Calculated properties

[r2SCAN] amorphous In-Zn mixed oxide with a molar In-to-Zn ratio of 2:1, O atom (bonded to 5 In; 3.56 Å from the defect) at interstitial H (charge +1; as a hydroxyl; nearest metals Zn at 2.3 Å, In at 2.6 Å, In at 2.6 Å, Zn at 2.6 Å and In at 2.9 Å) (remark: such values missed their lab check; a learned potential made the glass): ¹⁷O NMR quadrupolar coupling parameter C_Q = 3.13 MHz, EFG tensor asymmetry = 0.55
[scalar-relativistic ωB97M-V] isolated Be⁰–F⁰ atom pair, lowest-energy electronic solution found, head-on encounter, energy as E_CM (remark: not checked against measurements): r_min(E = 1 eV) = 0.967 Å, r_min(E = 3 eV) = 0.934 Å, r_min(E = 10 eV) = 0.851 Å, r_min(E = 30 eV) = 0.725 Å, r_min(E = 100 eV) = 0.537 Å, r_min(E = 300 eV) = 0.3345 Å
[scalar-relativistic r2SCAN] an isolated pair of neutral P and Xe atoms, lowest electronic state found, relative to the separate atoms (remark: not checked against measurements): interaction energy at a separation of 1.2 Å = 77.12 eV, interaction energy at a separation of 1.3 Å = 53.64 eV, interaction energy at a separation of 1.4 Å = 36.93 eV, interaction energy at a separation of 1.5 Å = 25.24 eV, interaction energy at a separation of 1.6 Å = 17.18 eV, interaction energy at a separation of 1.8 Å = 8.002 eV
[ωB97M-V/SMD//B3LYP-D4] oxidative attack of aqueous H₂O₂, together with NH₃, on the Ge–Si bond of the SiGe model cluster GeH₂(SiH₃)-SiH₃, multi-step oxidation pathway, 3 extra explicit waters, 1 mol L⁻¹ pre-associated etchant (remark: this method missed its lab check; the vibrations don't confirm a saddle): electronic energy of the third transition state relative to the separated reactants (Ge-O forms, O-O breaks and 2 H transfers) = 20.6 kJ/mol